1. BiTa6O10(AsO4)5 (P2): HSE06 theoretical band gap with spin-orbit coupling 3.55 eV
2. Sc15VRu8OsPt7 (R3m): r2SCAN theoretical band gap 0.0 eV
3. Cs2Zn3Te2S2 (Ima2): r2SCAN density 4.65 g/cm³, energy above competing phases 50 meV/atom, cohesive energy 2.79 eV/atom
4. 2H-tantalum(IV) sulfide (P6_3/mmc): r2SCAN+rVV10 (remark: the magnetic order is undecided) largest atomic moment 0.30 μB, magnetisation 0.13 T, size of the spin polarisation at Fermi level 46 %, lead of parallel spins over the best other order 2 meV per magnetic atom
5. Co6Pt18BP3 (P4/mmm): r2SCAN net magnetic moment 0.6 μB/atom
6. NaCaNd3GeS4 (Cm), (001) surface: r2SCAN (remark: may be polar) surface energy 0.7 J/m2
7. Ti3AgAu2Al3 (Cmcm): r2SCAN largest atomic moment 0.83 μB, magnetisation 0.05 T, size of the spin polarisation at Fermi level 6 %
8. Sc4P3 (R-3m): r2SCAN density 3.19 g/cm³, energy above competing phases 72 meV/atom, cohesive energy 5.18 eV/atom, states at Fermi level 0.31 per eV per atom
9. ordered Sr0.75Ca0.25O2 (I4/mcm): r2SCAN formation energy -2.1 eV/atom
10. Mg4CdO5 (P21/m): r2SCANh theoretical least direct gap 3.82 eV, density 4.06 g/cm³, energy above competing phases 110 meV/atom
11. strontium pyroniobate (Fd-3m): PBEsol density 5.26 g/cm³, energy above competing phases 71 meV/atom; vs measured: Sr2Nb2O7 (Cmc21): density = 5.1 g/cm³ (X-ray density)
12. LiCuSiS3(010) surface (Cc), against: water: HSE06, as a correction to r2SCAN+rVV10 (remark: a learned potential puts a cut that couldn't be used 0.08 J/m² lower) ionisation energy by HSE06 6.18 eV, electron affinity by HSE06 3.17 eV
13. Sb4Te (C2/m), (100) surface: r2SCAN+D4 work function 4.6 eV
14. barium borate (Aea2): r2SCAN+rVV10 net magnetic moment 0.0 μB/atom
15. Sr10Sb2Te7 (Cmcm): HSE06 theoretical least direct gap 1.71 eV
16. BaTiN2(001) surface (Pbca): r2SCAN surface energy 1.3 J/m2